Q: What does r²SCAN give for MgRh4Al3 (space group I4/mmm)?
A: The E_form is -1.1 eV atom⁻¹.

Task: estimate the r²SCAN result for CuWO₂(AsO₄) (space group Pnma).
Answer: E_form -1.6 eV atom⁻¹

Q: What does HSE give for SbSeBr (space group Pnma)?
A: The E_form is -0.5 eV atom⁻¹.

Q: What does r2SCANh give for TaW2C (space group I4/mmm)?
A: The E_form is -0.3 eV atom⁻¹.

Task: estimate the r²SCAN result for RhSb (space group Pnma).
Answer: E_form -0.5 eV atom⁻¹

Task: estimate the rev-vdW-DF2 result for GeICl (space group Pmmn).
Answer: E_form -0.6 eV atom⁻¹

Task: estimate the r²SCAN result for Cu2CoAlO4 (space group P-3m1).
Answer: E_form -1.7 eV atom⁻¹

Q: What does r²SCAN give for ordered Ba₀.₅Sr₀.₂₅Ca₀.₂₅ (space group Fm3̄m)?
A: The E_form is 0.0 eV atom⁻¹.

Q: What does GGA-PBEsol give for Zr3Ge (space group Pm-3n)?
A: The E_form is -0.4 eV atom⁻¹.

Task: estimate the r2SCAN+rVV10 result for K2TlAs5S9 (space group P1).
Answer: E_form -0.5 eV atom⁻¹

Q: What does r²SCAN give for Li₅N₂H (space group Imm2)?
A: The E_form is -0.4 eV atom⁻¹.

Task: estimate the r²SCAN result for ZrBe (space group Cmcm).
Answer: E_form -0.1 eV atom⁻¹